Computed values

With RPBE ΔSCF on r2SCAN+rVV10 geometries, we obtain for a surface Ir atom (bonded to O and 9 Ir, and to C of the adsorbate; 1.1 Å below the adsorbate-free surface's top heavy atom) beside intact adsorbed Co(CO)3(NO) on Ir(111), with a quarter layer of O in fcc hollows (2×2) (coverage 0.98 per nm²) (remark: its lab check passed, but had no case like this; partly dissociated, with a bond stretched by over 18%; at best metastable, as a reacted form is lower) an Ir 4f7/2 binding energy (referenced to the Fermi level, calibrated to one measured line) of 60.82 eV and an Ir 4f7/2 BE shift from the substrate signal of 0.02 eV.